Computed values

- Ba3SiS5 (space group P-43m, #215): DFT (r2SCAN) effective mass of electrons 0.65 m₀
- Fe4TaHf (space group F-43m, #216), neutral Va_Ta, 24-site supercell: DFT (r2SCAN) (remark: doubtful) net magnetic moment of the simulation cell (spin only) 29.25 Bohr magnetons
- NiCo6Fe2Y3 (space group C2/m, #12), neutral Va_Fe, 36-site supercell: r²SCAN+rVV10 DOS near E_F (about ±0.4 eV) 0.802 states/eV per atom, DOS spin polarization near E_F -49.86 %, net magnetic moment of the simulation cell (spin only) 36.69 Bohr magnetons, largest atomic spin magnetic moment 2.897 Bohr magnetons
- SnPb2SSe2 (space group Imm2, #44): HSEsol theoretical direct band gap 0.286 eV